α-AlF3(01-12) at its sixfold site, reaction Al* + 3 F* + 2 HBr(g) → Al vacancy + AlFBr2(g) + 2 HF(g) at a top Al atom (originally bonded to 6 F), 1.92 nm² cell by r²SCAN+rVV10 (remark: this method missed its lab check on which materials etch) -> overall reaction energy per atom removed 6.20 eV
amorphous ZrF4, reaction Zr* + 4 F* + 2 Ga(NMe2)3(g) → Zr vacancy + ZrF2(NMe2)2(g) + 2 GaF(NMe2)2(g) at a top Zr atom (originally bonded to 6 F), 1.39 nm² cell by rev-vdW-DF2//r²SCAN+rVV10 (remark: r2SCAN+rVV10 missed its lab check on which materials etch; one site of one small amorphous model) -> overall reaction energy per atom removed 3.23 eV
F-terminated m-ZrO₂(-111) (18.0 F nm⁻²), reaction Zr* + 4 F* + HCOOH(g) → Zr vacancy + ZrF3(HCOO)(g) + HF(g) at a top Zr atom (originally bonded to 6 F; already out on the surface, 6.4 Å from its lattice site), rebuilt surface structure, A_cell = 1.33 nm² by r²SCAN+rVV10 (remark: this method missed its lab check on which materials etch; the surface has many rebuilt forms, and lower ones may exist; the surface is metastable, as it has a lower form) -> overall reaction energy per atom removed 2.74 eV
fluorinated rutile SnO2(110), with 9.3 F per nm², reaction Sn* + 4 F* + 4 HBr(g) → Sn vacancy + SnBr4(g) + 4 HF(g) at a top Sn atom (originally bonded to 5 O and 1 F), 1.29 nm² cell by rev-vdW-DF2//r²SCAN+rVV10 (remark: r2SCAN+rVV10 missed its lab check on which materials etch; sensitive to the slab's thickness) -> overall reaction energy per atom removed 2.51 eV
ScF₃(100) at its fivefold site, reaction Sc* + 3 F* + 2 Hacnac(g) → Sc vacancy + ScF(acnac)2(g) + 2 HF(g) (acnac = 4-iminopent-2-en-2-olate) at a top Sc atom (originally bonded to 5 F), 1.62 nm² slab cell by ωB97M-V//r²SCAN+rVV10 (remark: r2SCAN+rVV10 missed its lab check on which materials etch; includes a rearrangement of the surface; the vacancy's form may be peculiar to r2SCAN+rVV10) -> overall reaction energy per atom removed 4.70 eV